Simulation summary

amorphous In-Ga oxide (In:Ga = 2:1), O atom (bonded to 3 In and 1 Ga; 3.17 Å from the defect) at interstitial H (charge +1; as a hydroxyl; nearest metals In at 2.6 Å, Ga at 2.6 Å, In at 2.7 Å, In at 2.8 Å and In at 3.5 Å) | HSE06 on r2SCAN geometries (remark: such values missed their lab check; a learned potential made the glass; the sign means little, as η is near 1) | ¹⁷O quadrupole coupling constant (C_Q) 2.11 MHz
ruthenium interstitial in amorphous SiBCN with 8% hydrogen, defect charge +1, ensemble average over cells | r²SCAN (remark: the glass is a bond-switching model; the guest binds to a flaw of the glass in some cells; charge or spin leaves the guest in some cells) | Q_Bader(Ru) at the initial minimum of the migration path 0.30 e | E_strain of the glass (initial state of migration) -0.06 eV
amorphous Ga-Zn oxide (Ga:Zn = 1:2), O atom (bonded to 1 Ga and 2 Zn; 3.82 Å from the defect) at an O vacancy (charge +2; the missing O was bonded to 1 Ga and 3 Zn; nearest metals Ga at 2.1 Å, Zn at 2.4 Å, Zn at 2.4 Å, Zn at 2.6 Å and Zn at 3.3 Å) | r²SCAN (remark: such values missed their lab check; a learned potential made the glass; includes a lasting rearrangement of the glass; the sign means little, as η is near 1) | ¹⁷O quadrupole coupling constant (C_Q) -4.16 MHz | electric field gradient asymmetry parameter 0.93
Ni(CO)2 on Al-terminated Ni2Al3(10-11) | rev-vdW-DF2 | shortest adsorbate-to-substrate Ni–Al bond distance 2.40 angstrom | nickel–carbon bond length in the adsorbate 1.77 angstrom | carbon–oxygen bond length in the adsorbate 1.16 angstrom
α-cristobalite SiO2(101) with 4.9 single silanols per nm², reaction O-Fe(acac)2* + H2O → O-Fe(OH)(acac)* + Hacac (co-reactant's ligand exchange; following O-H* + Fe(acac)3 → O-Fe(acac)2* + Hacac; the grafted Fe is bonded to one O of the surface), 1.63 nm² cell | transition-state theory on ωB97M-V//r2SCAN+rVV10 (remark: r2SCAN+rVV10 missed its lab check on barriers; a higher saddle may lie on the way; a lower path may exist; the products lie above the transition state) | log10 of the rate constant in s⁻¹ from the adsorbed state at 300 °C 4.3 | log10 of the rate constant in s⁻¹ from the adsorbed state at 400 °C 5.5
wurtzite GaN (space group P63mc, no. 186), N-site As adjacent to Ga-site Mg, energetically preferred configuration in each charge state | r²SCAN (remark: not checked against measurements) | P_min (q = 0), lowest principal value of the elastic dipole tensor Pij (P > 0 for expansion) 14.1 eV | P2 (q = 0), elastic dipole tensor eigenvalue with P1 ≤ P2 ≤ P3 (positive for expansion) 27.0 eV | P1 in the 0 charge state (elastic dipole principal values ordered P1 ≥ P2 ≥ P3, positive for dilatation of the crystal) 27.0 eV
Cl on O's site in amorphous Ga2O3, mean over sites | HSE06 (remark: a learned potential made the glass; not checked against measurements) | (1+/1-) defect level below the bottom of the conduction band 0.01 eV
wurtzite AlN (space group P63mc, no. 186), Al-site K, μ_tot(q = +2) = 0 μB, μ_tot(q = +1) = 1 μB | HISS (remark: the spin is unsure; may be a broken-symmetry spin state; such values missed their lab check) | classical (Franck-Condon) emission energy for radiative electron capture at charge +2 4.62 eV | vertical excitation energy from the defect level to the CBM, initial charge state +1 6.42 eV | Eem^vert (h⁺ capture, initial q = +1) 0.19 eV | optical ionization energy (vertical) for hole detrapping from charge +2 2.00 eV
reaction Rh(hfac)(CO)2* → Rh(hfac)(CO)* + CO* on Rh(111) precovered with 23.5 B per nm², 1.57 nm² cell, hfac: hexafluoroacetylacetonate | optB88-vdW//rev-vdW-DF2 (remark: the same calculation in rev-vdW-DF2 missed its lab check on clean surfaces' barriers; the layer has a lower arrangement that the search missed; the barrier may be too high, as the path starts above the reactants' lowest state; the surface itself rearranges; the search may have missed a lower arrangement of the layer) | apparent activation barrier, referenced to the gas-phase reactant -2.88 eV | TS energy shift, covered minus clean surface, gas-referenced 0.15 eV
interstitial H at the coincidence interface of IrAl(110) with O-terminated α-quartz SiO2(0001), area per solute 1.27 nm², supercell with 10:6 surface cells, rotation angle 0°, in-plane strains in SiO2 of 1.4% and -0.6% | PBEsol (remark: not checked against measurements; an idealized interface, with no sites tried inside the SiO2; the partner has distorted) | ΔE_seg for the preferred segregation site, vs an interstitial site in bulk IrAl (<0 = bound) -2.48 eV
N3≡Ga• + OH near the polar-face SiO2/GaN interface, 0.7 Å inside GaN from interface 1, SiO2/GaN on the (0001) Ga face | HISS (remark: one site in one model; one charge is only metastable; a lower structure may be missing; the passivant also bonds to other atoms; its depth differs with its charge; the same calculation in HSE06 missed its lab check) | thermodynamic charge transition level ε(+1/0) referenced to the GaN valence band maximum -0.34 eV
elementary step N2H4* ⟶ NH2NH* + H* on a Ru(10-15) surface precovered with trimethylenemethane, C(CH2)3, at 2.2 nm⁻², 1.35 nm² cell, tmm: trimethylenemethane | r2SCAN+rVV10//rev-vdW-DF2 (remark: the same calculation in rev-vdW-DF2 missed its lab check on clean surfaces' barriers; the layer rearranges into a lower form than its reference; the layer has a lower arrangement that the search missed; counts from the reactant's rearranged layer; the search may have missed a lower arrangement of the layer) | Ea from the adsorbed reactant 0.64 eV | reverse activation energy relative to the separately adsorbed products 1.28 eV
the gas-phase ligand exchange SiH2I2 + SiCl(CH3)3 → SiHClI2 + SiH(CH3)3 | PW6B95-D3(BJ)//ωB97X-D3(BJ) (remark: not checked against measurements) | ΔrH(298 K) 24.8 kJ/mol
t-Hf0.5Zr0.5O2 (101) slab in vacuum (P42/nmc, 6 cation layers), indexed on a 3.6 × 3.6 × 5.2 Å cell, Hf and Zr in alternate planes, with 2 H2O taken up on each face, doped with 2 N for O and 1 O vacancy per 45 Å² cell, dopants in the outermost cation layer at the face with the higher vacuum level before doping | r2SCAN+rVV10 (remark: not checked against measurements; sensitive to the arrangement of H) | change in vacuum level difference upon doping (initially higher-E_vac face minus initially lower-E_vac face) -0.65 eV
amorphous form of In2O3, O atom (bonded to 4 In at 2.17 to 2.32 Å), pristine, quenched model 5 | r2SCAN with semicore states (remark: such values missed their lab check; a learned potential made the glass) | ¹⁷O quadrupole coupling constant (C_Q) 1.86 MHz
inverse spinel Zn2SnO4 (space group P4122, no. 91), interstitial Cr atom | DD-RSH-CAM (remark: this charge state isn't settled) | nearest-neighbour Cr–O distance, charge state +4 1.70 angstrom | nearest-neighbour Cr–O distance, charge state +3 1.90 angstrom
rearranged amorphous Si3N4 with NH2 and NH groups, one impact of a neutral 25 eV Ne atom, incident along the normal, aimed at a point 0.1 Å from the highest Si atom, on a line that passes 0.60 Å from H 0.7 Å above the top and 0.66 Å from N at the top, slab at 0 K | r2SCAN molecular dynamics (remark: one trajectory, not a mean; a learned potential made the glass) | residual kinetic energy of the retained atoms when the run ends at 391 fs 3.46 eV | increase in potential energy at the end of the 391 fs run 9.39 eV | energy dissipated by the damping representing the surrounding solid by the end of the 391 fs run 7.59 eV
ZB Al0.67Sc0.33N:Si,C (2.08% of cations replaced by Si, 2.08% of anions by C), fully relaxed Al31Sc16SiCN47 supercell, one special quasi-random structure | r2SCAN+rVV10 | effective coordination number around N 3.8 | mean interatomic distance from N to its bonded neighbors 1.947 angstrom | effective coordination number around C 3.8 | mean interatomic distance from C to its bonded neighbors 1.935 angstrom
amino-functionalized (001) facet of monoclinic-phase HfO2, carrying 3.8 NH2 bridges and 3.8 OH bridges per nm², surface Hf atom (bonded to 6 O, and to O of the adsorbate; 1.6 Å below the adsorbate-free surface's top heavy atom) beside reacted H2O (split into OH (on Hf) and H (on N)), adsorption density 0.95 nm⁻² | r2SCAN on r2SCAN+rVV10 geometries (remark: the surface is metastable, as it has a lower form; other products may be lower) | Hf Bader charge (ground state) 2.65 e | QTAIM charge of Hf in the presence of the core hole, including the hole's charge 2.79 e
cubic Au (space group Fm-3m, no. 225), Ga solute atom at an Au lattice site, coherent TB on (111),, bulk site taken as the zero of energy | r2SCAN (VASP) (remark: not checked against measurements) | segregation energy in a hexagonally stacked layer 0.0 Å from the fault centre -0.023 eV | segregation energy in a cubic-stacked layer 2.4 Å from the fault centre -0.013 eV | segregation energy in a cubic-stacked layer 4.8 Å from the fault centre -0.003 eV
amorphous InGaZnO_x (In/Ga/Zn molar ratio 2/1/2), In atom (bonded to 6 O; 3.89 Å from the defect) at an O vacancy (charge 0; the missing O was bonded to 1 In and 3 Zn; nearest metals Zn at 1.5 Å, In at 1.9 Å, Zn at 2.3 Å, Zn at 2.5 Å and Zn at 3.7 Å) | r²SCAN (remark: not checked against measurements; a learned potential made the glass; with the core hole its sign may differ) | ΔEB(In 1s, initial state) with respect to the pristine-film In average -0.74 eV | initial-state In 1s core-level binding energy shift relative to the same atom in the defect-free structure -0.20 eV
clean alpha-Al2O3 (1-102), etch step PF3(g) → F (on 1 Al) + PF2 (on 2 Al and 1 O) (PF3 breaking its P-F bond), 1.22 nm² supercell | r2SCAN+rVV10 (remark: the saddle covers only a later part of the step) | outward dipole moment of the cell at the TS relative to the unreacted surface -0.26 e Å
amorphous Ga-Zn oxide (Ga:Zn = 5:1), Ga atom (bonded to 5 O; 3.37 Å from the defect) at interstitial H (charge -1; as a hydroxyl; nearest metals Ga at 2.4 Å, Ga at 2.6 Å, Ga at 2.7 Å, Zn at 3.0 Å and Ga at 3.2 Å) | r²SCAN (remark: not checked against measurements; a learned potential made the glass; metals trap two of the electrons; without the cell's charged background, about 0.2 eV higher per unit of positive charge; with the core hole its sign may differ) | ΔEB(Ga 1s, initial state) with respect to the pristine-film Ga average -0.45 eV | initial-state Ga 1s core-level binding energy shift relative to the same atom in the defect-free structure -0.09 eV
amorphous In-Ga-Zn oxide (In:Ga:Zn = 1:3:2), In atom (bonded to 6 O at 2.05 to 2.48 Å), defect-free, quenched sample 8 | LAK on r2SCAN geometries (remark: such values missed their lab check, which had only other elements; a learned potential made the glass) | ¹¹⁵In quadrupole coupling C_Q (eQV_zz/h) 257 MHz